Simulation summary

At the r²SCAN molecular dynamics level, the As PKA in ordered In0.5Ga0.5As (zinc blende, CuAu-type order, NN shell 2 Ga + 2 In, N = 144 atoms, 0 K, recoil at ~3° to [-1-1-1] and 2° to the nearest bond, impact parameter 0.1 Å w.r.t. the In atom 2.6 Å ahead, one trajectory, E_recoil = 11.9 eV) shows a potential energy relative to the perfect crystal at 7.11 fs of 1.11 eV, a potential energy relative to the perfect crystal at 9.25 fs of 2.04 eV, a potential energy relative to the perfect crystal at 13.91 fs of 5.08 eV, a potential energy relative to the perfect crystal at 20.15 fs of 8.32 eV, a potential energy relative to the perfect crystal at 27.17 fs of 5.48 eV and a potential energy relative to the perfect crystal at 39.95 fs of 1.66 eV.
At the r²SCAN level, a recoiling O atom in InGaZnO4 (layered, Ga/Zn-ordered structure, axes b < a < c, bonded to 1 Ga and 3 In, 182-atom cell at 0 K, kicked along [1 -0.25 -0.31], 65° from pointing at a bonded neighbour, on a line that passes 0.7 Å from the O atom 4.5 Å ahead, one trajectory after a recoil of 13.1 eV) (remark: not checked against measurements; may be off, as a trajectory didn't conserve energy well; may depend on the k-points and the cell's size) shows an excess potential energy ΔE_pot over the pristine lattice at the trajectory's highest-energy snapshot of 10.18 eV.
At the r²SCAN molecular dynamics level, the As PKA in AlAs in F-43m, no. 216 (4-fold coordinated by Al, 144 atoms in the cell, 0 K, knock-on direction ≈3° from [100] and 52° from an outward bond vector, Al atom 4.3 Å ahead and 1.9 Å off that line, one run with recoil energy 13.1 eV) shows a potential energy relative to the perfect crystal at 6.91 fs of 0.82 eV, a potential energy relative to the perfect crystal at 8.91 fs of 1.29 eV, a potential energy relative to the perfect crystal at 13.05 fs of 2.33 eV, a potential energy relative to the perfect crystal at 19.72 fs of 3.69 eV, a potential energy relative to the perfect crystal at 27.12 fs of 4.75 eV and a potential energy relative to the perfect crystal at 41.44 fs of 7.11 eV.
According to r²SCAN molecular dynamics, a recoiling Sb atom in AlSb in F-43m (bonded to 4 Al, 144-atom cell at 0 K, kicked about 3° off [100], 52° from pointing at a bonded neighbour, on a line that passes 2.0 Å from the Al atom 4.7 Å ahead, one trajectory after a recoil of 13.1 eV) has a potential energy relative to the perfect crystal at 76.56 fs of 7.60 eV, a potential energy relative to the perfect crystal at 114.23 fs of 9.36 eV, a potential energy relative to the perfect crystal at 172.66 fs of 10.51 eV, a potential energy relative to the perfect crystal at 255.45 fs of 10.00 eV, a potential energy relative to the perfect crystal at 382.06 fs of 10.54 eV and a potential energy relative to the perfect crystal at 576.85 fs of 10.00 eV.
According to HSE06 on r²SCAN geometries, the S PKA in MoS2 (2H, bonded to 3 Mo, 150-atom periodic cell, 0 K, lattice optimised with r2SCAN+rVV10, four-index PKA direction [-0.18 -0.82 1 0.12], 50° from the closest bond, path 0.8 Å from the Mo atom lying 3.9 Å ahead, E_R = 24.8 eV (single run)) (remark: not checked against measurements) has an excess potential energy ΔE_pot over the pristine lattice at the trajectory's highest-energy snapshot of 21.32 eV.
At the HSE06 on r²SCAN geometries level, the O PKA in MgO in Fm-3m, no. 225 (E_PKA = 81 eV, one run, T = 0 K, 184 atoms, CN = 6 (Mg), initial velocity along [0.63 1 -0.58], 40° off the PKA→bonded neighbor vector, impact parameter b = 0.9 Å to Mg 3.5 Å ahead) (remark: not checked against measurements) shows an excess potential energy ΔE_pot over the pristine lattice at the trajectory's highest-energy snapshot of 51.82 eV.
According to r²SCAN molecular dynamics, the Hf PKA in HfO2 (baddeleyite-type P2_1/c (a < b < c, β = 99°), 7-fold coordinated by O, 192 atoms, T = 0 K, PKA direction [-0.66 0.46 -1], 10° from the direction toward a bonded neighbour, passing 0.4 Å from the O atom 2.2 Å ahead, one run at E_PKA = 61.6 eV) has a potential energy relative to the perfect crystal at 93.93 fs of 37.55 eV, a potential energy relative to the perfect crystal at 138.92 fs of 44.06 eV, a potential energy relative to the perfect crystal at 207.36 fs of 35.67 eV, a potential energy relative to the perfect crystal at 309.34 fs of 34.47 eV, a potential energy relative to the perfect crystal at 463.69 fs of 28.44 eV and a potential energy relative to the perfect crystal at 694.69 fs of 22.81 eV.
At the r²SCAN molecular dynamics level, a recoiling W atom in WS2 (2H polytype, bonded to 6 S, 150-atom cell at 0 K, at r2SCAN+rVV10's lattice, kicked about 3° off the line of one of its bonds, towards that neighbour, 3° from pointing at a bonded neighbour, 130° from the c axis, on a line that passes 0.1 Å from the S atom 2.4 Å ahead, one trajectory after a recoil of 27.1 eV) shows a potential energy relative to the perfect crystal at 9.47 fs of 3.64 eV, a potential energy relative to the perfect crystal at 14.15 fs of 6.71 eV, a potential energy relative to the perfect crystal at 18.99 fs of 7.52 eV, a potential energy relative to the perfect crystal at 28.65 fs of 8.45 eV, a potential energy relative to the perfect crystal at 42.26 fs of 12.24 eV and a potential energy relative to the perfect crystal at 63.83 fs of 16.19 eV.
According to HSE06 on r²SCAN geometries, the Sb PKA in GaSb in F-43m, no. 216 (E_PKA = 13.1 eV, one run, T = 0 K, 144 atoms, CN = 4 (Ga), initial velocity along [1 0.08 0.09], 55° off the PKA→bonded neighbor vector, impact parameter b = 1.6 Å to Ga 4.8 Å ahead) (remark: not checked against measurements) has an excess potential energy ΔE_pot over the pristine lattice at the trajectory's highest-energy snapshot of 11.38 eV.
At the PBEsol on r²SCAN geometries level, a recoiling Si atom in SiC in P63mc (4H polytype, on one of the polytype's inequivalent sites, bonded to 4 C, 192-atom cell at 0 K, kicked about 3° off [11-20], 37° from pointing at a bonded neighbour, on a line that passes 0.2 Å from the Si atom 3.1 Å ahead, one trajectory after a recoil of 56.3 eV) (remark: not checked against measurements) shows an excess potential energy ΔE_pot over the pristine lattice at the trajectory's highest-energy snapshot of 41.40 eV.
At the HSE06 on r²SCAN geometries level, the Te PKA in Sb2Te3 (tetradymite-type (R-3m), 3-fold Sb coordination of the PKA, 140 atoms, 0 K, r2SCAN+rVV10 lattice constants, PKA direction [0.93 -1 0.07 -0.01] in four-index hexagonal notation, 36° from the nearest PKA→neighbour bond vector, passing 1.8 Å from the Sb atom 2.4 Å along its path, one run with E_PKA = 8.29 eV) (remark: not checked against measurements) shows an excess potential energy ΔE_pot over the pristine lattice at the trajectory's highest-energy snapshot of 6.06 eV.
At the r²SCAN molecular dynamics level, the B PKA in BN in F-43m, no. 216 (E_PKA = 35.7 eV, one run, T = 0 K, 184 atoms, CN = 4 (N), initial velocity along [-1 -0.72 0.65], 11° off the PKA→bonded neighbor vector, impact parameter b = 0.3 Å to N 1.5 Å ahead) shows a potential energy relative to the perfect crystal at 24.19 fs of 26.92 eV, a potential energy relative to the perfect crystal at 35.34 fs of 25.73 eV, a potential energy relative to the perfect crystal at 52.03 fs of 25.00 eV, a potential energy relative to the perfect crystal at 76.18 fs of 23.49 eV, a potential energy relative to the perfect crystal at 114.23 fs of 21.70 eV and a potential energy relative to the perfect crystal at 171.19 fs of 20.37 eV.
According to HSE06 on r²SCAN geometries, the N PKA in N4Si3 (β-Si3N4 structure, on a threefold axis, 3-fold coordinated by Si, 182-atom supercell at 0 K, PKA direction about 3° off a bond axis, pointing toward that neighbour, 3° from the nearest bond direction, 87° from the c axis, impact parameter 0.1 Å with the Si atom 1.7 Å ahead, single trajectory at a PKA energy of 51.4 eV) (remark: not checked against measurements) has an excess potential energy ΔE_pot over the pristine lattice at the trajectory's highest-energy snapshot of 41.90 eV.
According to r²SCAN molecular dynamics, the Si PKA in N2OSi2 (sinoite, lattice a > b > c, PKA coordinated by 3 N + 1 O, 200 atoms, T = 0 K, launched ≈3° off [-100], 15° off the direction to a bonded neighbour, its line missing the Si atom 3.1 Å ahead by 0.2 Å, E_PKA = 27.1 eV, one trajectory) has a potential energy relative to the perfect crystal at 3.3 fs of 6.71 eV, a potential energy relative to the perfect crystal at 4.98 fs of 11.71 eV, a potential energy relative to the perfect crystal at 7.77 fs of 9.22 eV, a potential energy relative to the perfect crystal at 11.31 fs of 10.70 eV, a potential energy relative to the perfect crystal at 16.22 fs of 11.94 eV and a potential energy relative to the perfect crystal at 24.4 fs of 15.19 eV.
According to r²SCAN molecular dynamics, the In PKA in InP in F-43m, no. 216 (4-fold coordinated by P, 144 atoms in the cell, 0 K, knock-on direction ≈3° from [111] and 3° from an outward bond vector, P atom 2.5 Å ahead and 0.1 Å off that line, one run with recoil energy 11.9 eV) has a potential energy relative to the perfect crystal at 73.28 fs of 8.69 eV, a potential energy relative to the perfect crystal at 114.93 fs of 8.84 eV, a potential energy relative to the perfect crystal at 167.11 fs of 9.66 eV, a potential energy relative to the perfect crystal at 250.59 fs of 9.91 eV, a potential energy relative to the perfect crystal at 375.81 fs of 9.65 eV and a potential energy relative to the perfect crystal at 558.42 fs of 9.65 eV.
According to r²SCAN molecular dynamics, the Al PKA in AlN in P6_3mc, no. 186 (wurtzite, coordinated by 4 N, 192-atom supercell at 0 K, recoil direction about 3° from [000-1] and 69° from the direction to a bonded neighbor, impact parameter 0.2 Å with the N atom 3.1 Å ahead, single trajectory at a recoil energy of 106 eV) has a potential energy relative to the perfect crystal at 3.27 fs of 3.75 eV, a potential energy relative to the perfect crystal at 4.93 fs of 8.21 eV, a potential energy relative to the perfect crystal at 7.05 fs of 27.15 eV, a potential energy relative to the perfect crystal at 10.8 fs of 36.99 eV, a potential energy relative to the perfect crystal at 16.19 fs of 25.74 eV and a potential energy relative to the perfect crystal at 23.91 fs of 53.47 eV.